Crystal, Case, Functional, Remark, "Mean P–P distance (defect P to 4 neighbours, 64-site cell, 1 k-point) [Å]"
indium phosphide InP, "P-on-In antisite defect, charge +1, Td symmetry", RPBE at r2SCAN's lattice, the structure changed as it relaxed; the cell may be too small, 2.333